1. aqueous half-reaction [Cu(C3H5NO2S)(H2O)3] + e⁻ ⇌ [Cu(C3H5NO2S)(H2O)]⁻ + 2 H2O, ligand, in any protonation state: L-cysteinate: LC-ωPBE-D3(BJ)/SMD//B3LYP-D4 with no outer waters and a literature proton hydration energy (remark: the same calculation in ωB97M-V/SMD missed its lab check; the method's mean absolute error on like measurements is 0.44 V) standard redox potential (vs. SHE) 0.07 V
2. amorphous indium gallium zinc oxide with an atomic ratio of In:Ga:Zn = 2:1:1, Zn atom (neighbours O at 1.87, 1.93 and 2.04 Å; nearest metal Zn at 2.68 Å; 1.93 Å from the defect) at an O vacancy (charge +1; the missing O was bonded to 2 In and 2 Zn; nearest metals Zn at 1.8 Å, Zn at 1.9 Å, In at 2.0 Å, In at 2.4 Å and Ga at 3.7 Å): HSE06 on r²SCAN geometries (remark: a learned potential made the glass; it may ionize in a larger cell; this form is never the stable one in HSE06) s-orbital spin population in the atom's PAW sphere 0.026 electrons, np↑ − np↓ within the atomic PAW sphere 0.022 electrons, d-projected spin population within the atomic PAW sphere 0.010 electrons
3. gaseous IrCl2Br2, name: dibromodichloroiridium: ωB97M-V//ωB97X-D3(BJ) (remark: a ground state's spin is unsure) lowest-energy spin multiplicity 2
4. gas-phase formation of MoO2(C2H5)Br and Zn(C2H5)Br from MoO2Br2 and Zn(C2H5)2 via ligand exchange: r²SCAN-D4//ωB97X-D3(BJ) (remark: not checked against measurements) Δ‡H at 298 K (singlet PES, referenced to separated reactants) -2.4 kJ mol⁻¹
5. 4H-SiC (No. 186), P–H complex (P_Si–H_i), 4H polytype, charge 0, on the Si site with 4 C at 1.89 to 1.90 Å, atom: C with 1 P at 1.84 Å and 3 Si at 1.89 to 1.92 Å, 1.8 Å from the defect: r²SCAN ΔSCF (remark: such values missed their lab check) C 1s binding energy shift with respect to the corresponding site in the pristine bulk 0.53 eV, C 1s XPS chemical shift vs. the mean of all carbon sites in the defect-free crystal 0.50 eV, initial-state C 1s binding-energy shift with respect to the corresponding site in the pristine crystal 0.63 eV, final-state contribution to the C 1s core-level shift relative to the same site in the perfect crystal -0.10 eV
6. F on O's site in amorphous In-Ga-Zn oxide (In:Ga:Zn = 4:1:1), at an O site originally bonded to Ga at 1.85 Å, Ga at 1.87 Å, In at 2.13 Å, Fermi level at the conduction band minimum, against ½F2 and ½O2: DD-PBE0 (remark: a learned potential made the glass; not checked against measurements; one site in one model) E_form, charge state +1 -0.50 eV
7. disordered RuO2 layer on Ru(0001), with 3.8 OH per nm² (a model of ruthenium's native oxide) versus amorphous SiO2 with 4.1 OH per nm², initial uptake of tricarbonyl(trimethylenemethane)ruthenium after the inhibitor aniline (100 Pa; a full layer wherever it stays), precursor partial pressure 10 Pa: transition-state theory on rev-vdW-DF2//r²SCAN+rVV10 (no better than guessing on published processes) (remark: this method missed its lab check on sticking probabilities; first steps on ideal surfaces, not a film's selectivity; one patch of a glass that a learned potential made; the limits are for a further step that takes 1 s or no time; the reference surface relaxed to a lower form; the slab has a lower form; this approach missed its lab check on selectivity; uptake on oxidised Ru may be too low) lower limit of log10 of the uptake rate on oxidised Ru over that on SiO2 at 250 °C -29.5, lower limit of log10 of the uptake rate on oxidised Ru over that on SiO2 at 350 °C -24.6, upper limit of the common logarithm of the ratio of the uptake rate on oxidized ruthenium to that on SiO2 at 250 °C -27.1, upper limit of the common logarithm of the ratio of the uptake rate on oxidized ruthenium to that on SiO2 at 350 °C -20.6
8. pristine Cu(111), reaction C4H9S* + H2O → BuSH + OH* at a full inhibitor layer of butanethiol (bound by BuSH → C4H9S* + ½ H2; 6.1 per nm²), in-plane cell area 1.48 nm²: r²SCAN+rVV10 dTS(H–S) of the bond formed in the reaction 1.48 angstrom, dTS(O–H) of the bond cleaved in the reaction 1.41 angstrom, smallest of the 3 scissile sulfur–copper bond distances at the transition state 2.39 angstrom, longest of the 3 scissile S–Cu bond lengths in the TS geometry 3.41 angstrom, lower bound on the magnitude of the imaginary vibrational frequency at the transition state 454 cm⁻¹, ZPE correction to ETS (reference: separated reactants) -0.02 eV
9. low-density amorphous InGaZnO4 (5.53 g/cm³), random atom, without defects: LAK ΔSCF on r²SCAN geometries (remark: not checked against measurements; a learned potential made the glass) Ga 2p BE shift vs. the defect-free film's Ga mean (average of 16 sites) 0.01 eV, lowest Ga 2p core-level shift among 16 sites, relative to the mean Ga 2p binding energy of the defect-free film -0.71 eV, Ga 2p core-level shift (CLS) from the mean Ga 2p BE of the defect-free film, maximum across 16 sites 0.52 eV, 1σ scatter in ΔEB(Ga 2p) over 16 sites 0.31 eV, average Ga 2p binding energy shift of the 13 Ga atoms coordinated by 4 O, with respect to the Ga average in the defect-free film 0.00 eV, average Ga 2p binding energy shift of the 3 Ga atoms coordinated by 5 O, with respect to the Ga average in the defect-free film 0.05 eV
10. chlorinated α-Al2O3(0001), with 5.1 terminal Cl and 5.1 bridging OH per nm², etch step *AlCl + *OH + HCl(g) → *AlCl-Cl + H2O(g) (HCl turning OH into H2O), 1.37 nm² slab cell: RPBE//r²SCAN+rVV10 (remark: not checked against measurements; the product is barely a minimum) reaction energy to the adsorbed products, referenced to the separated reactants, excluding desorption 1.76 eV
11. YPd (No. 63): r2SCAN meta-GGA (remark: not checked against measurements) ballistic-limit conductance per cross-sectional area, current crossing the (001) plane 0.739 ×10¹⁵ S/m², ballistic-limit conductance per cross-sectional area, current crossing the (100) plane 0.566 ×10¹⁵ S/m², ballistic-limit conductance per cross-sectional area, current crossing the (010) plane 0.405 ×10¹⁵ S/m², ballistic-limit conductance per cross-sectional area, current crossing the (110) plane 0.569 ×10¹⁵ S/m², ballistic-limit conductance per cross-sectional area, current crossing the (101) plane 0.687 ×10¹⁵ S/m², ballistic-limit conductance per cross-sectional area, current crossing the (011) plane 0.695 ×10¹⁵ S/m²
12. 2H-MoS2 (No. 194), N interstitial defect (N_i): G0W0 from r²SCAN + r²SCAN+rVV10 relaxation energies (remark: a lower state may be missing; not converged with the cell's size; not checked against measurements) (−1/0) acceptor level above the valence band 0.68 eV